Computed values

CdZn4STe4 (space group Imm2) / DFT (PBE) / lowest optical phonon frequency at Γ (imaginary shown as negative): 41.12 cm^-1